Computed values

When S diffusion in bulk fcc Ag is calculated with RPBE (remark: the same calculation in r2SCAN missed its lab check), the substitutional sulfur energy relative to the most stable sulfur state there is 0.00 eV, the energy of the S–vacancy complex on Ag sites above the most stable S configuration there is 0.46 eV and the relative stability of the S interstitial/interstitialcy (energy above the lowest-energy S state there) is 1.12 eV.
When bulk diffusion of S in Cu is calculated with RPBE (remark: the same calculation in r2SCAN missed its lab check), the substitutional sulfur energy relative to the most stable sulfur state there is 0.00 eV and the energy of the S–vacancy complex on Cu sites above the most stable S configuration there is 0.64 eV.